DFT results

rev-vdW-DF2 predicts that Al(CH3CH(CH2)CH3)Cp adsorbed on Al/Rh-terminated RhAl(110) (remark: this method missed its lab check) has a formation energy (against Al(s), CH4(g) and H2(g)) of 5.76 eV. optB88-vdW//rev-vdW-DF2 gives SiHF adsorbate on Mo5Si3(110), Si-terminated (remark: the same calculation in rev-vdW-DF2 missed its lab check) a formation energy (against HF(g), SiH4(g) and H2(g)) of -2.01 eV. rev-vdW-DF2 predicts that CH3NHCH adsorbed on Co(0001) (remark: this method missed its lab check) has a formation energy (against CH4(g), NH3(g) and H2(g)) of 1.75 eV. HSE06 gives F at an interstitial site in amorphous Ga-Zn oxide (Ga:Zn = 5:1 at. ratio) (fluoride site in the -1 state, F bound to 3 Ga (1.95, 2.08, 2.28 Å), EF at the CB edge, vs. ½F2) (remark: a learned potential made the glass; not checked against measurements; one site in one model) a formation energy (charge -1) of -3.60 eV. r2SCAN+rVV10//rev-vdW-DF2 gives Ta(HN(CH3)2)(N(CH3)2)2(NH) adsorbed on N-terminated ε-TaN(10-11) (remark: the same calculation in rev-vdW-DF2 missed its lab check) a formation energy (against Ta(s), CH4(g), NH3(g) and H2(g)) of 0.30 eV. optB88-vdW//rev-vdW-DF2 gives CH3NC adsorbed on Mo(321) (remark: the same calculation in rev-vdW-DF2 missed its lab check) a formation energy (against CH4(g), NH3(g) and H2(g)) of 1.09 eV. HSE06 gives oxygen vacancy in amorphous mixed In–Zn oxide, metal ratio In:Zn = 2:1 (site average, EF at the conduction-band edge, referenced to ½O2) (remark: a learned potential made the glass; not checked against measurements; some of its traps are shallow in r2SCAN, and may ionise in a larger cell) a formation energy (charge 0) of 3.09 eV. HSE06 predicts that interstitial H near the interface of amorphous Al2O3 on amorphous In3GaZn2O8 (0.5 Å into the amorphous In3GaZn2O8 from interface 1, bonded to 1 O at charge +1, bonded to 1 In + 1 Zn at charge -1, Fermi level at the VBM of amorphous In3GaZn2O8, against H2 molecules) (remark: one site in one model; its depth differs with its charge; not checked against measurements) has a formation energy (charge +1) of -2.74 eV. optB88-vdW//rev-vdW-DF2 gives SiC adsorbate on Al3Ta(110), Al-terminated (remark: the same calculation in rev-vdW-DF2 missed its lab check) a formation energy (against CH4(g), SiH4(g) and H2(g)) of 1.69 eV. r²SCAN predicts that a peroxy linkage formed by self-trapped holes (charge state +2) in an amorphous oxide of In and Zn in the atomic ratio 1:2 (mean of sites at the valence band edge, Fermi level at the conduction band edge, with respect to the perfect film) (remark: a learned potential made the glass; not checked against measurements, and a related check on crystals missed) has a formation energy (charge +2) of 2.37 eV. r²SCAN predicts that interstitial O in amorphous In-Ga oxide (In:Ga = 2:1) (at a site where it rests at charge 0 as a peroxide ion, with O bonded to Ga at 2.07 Å, In at 2.31 Å, In at 2.55 Å, and O bonded to In at 2.14 Å, In at 2.19 Å, Fermi level at the conduction band minimum, against ½O2) (remark: a learned potential made the glass; not checked against measurements, and a related check on crystals missed; one site in one model) has a formation energy (charge 0) of 0.79 eV and a formation energy (charge -2) of -0.30 eV. optB88-vdW//rev-vdW-DF2 predicts that Al(N(CH3)2)2 adsorbed on Al-terminated γ-TiAl(110) (remark: the same calculation in rev-vdW-DF2 missed its lab check) has a formation energy (against Al(s), CH4(g), NH3(g) and H2(g)) of 0.76 eV. r²SCAN predicts that substitutional N on the O site in amorphous In-Zn-O (In:Zn = 1:1) (O site originally coordinated by three Zn (1.92, 1.96, 2.04 Å) and one In (2.21 Å), EF at the CBM, referenced to ½N2 and ½O2) (remark: a learned potential made the glass; not checked against measurements, and a related check on crystals missed; one site in one model; in a larger cell the conduction band may take its electrons) has a formation energy (charge -1) of 4.46 eV. HSE06 gives a +2 charged peroxide defect (self-trapped holes) in amorphous InGaZnO4 with a low density of 4.75 g cm⁻³ (mean of sites at the valence band edge, Fermi level at the conduction band edge, with respect to the perfect film) (remark: a learned potential made the glass; not checked against measurements, and a related check on crystals missed) a formation energy (charge +2) of 3.84 eV. DD-PBE0 gives interstitial F in amorphous In-Ga-Zn oxide (In:Ga:Zn = 1:2:1) (at a site where it rests at charge -1 as a fluoride ion, with F bonded to Zn at 2.05 Å, Zn at 2.14 Å, In at 2.38 Å, Fermi level at the conduction band minimum, against ½F2) (remark: a learned potential made the glass; not checked against measurements; one site in one model) a formation energy (charge -1) of -3.75 eV. optB88-vdW//rev-vdW-DF2 gives PF2O on Rh(211) (remark: the same calculation in rev-vdW-DF2 missed its lab check) a formation energy (against H2O(g), PH3(g), HF(g) and H2(g)) of -3.34 eV.